Calculated properties

Crystal & Symmetry & Case & Theory & Solution energy of H on the C site [eV] & E$_{sol}$(H_C) at the solubility limit [eV] & Relaxation volume of H on the C site [Å³] \\
\hline
VTi$_5$C$_4$ & C2/m & H as a dilute alloying solute & r²SCAN & -1.41 & -0.51 & -1.3 \\
AlV$_4$C$_3$ MAX phase & P6$_3$/mmc & H as a dilute alloying solute & r²SCAN & -0.25 & 0.01 & -0.9 \\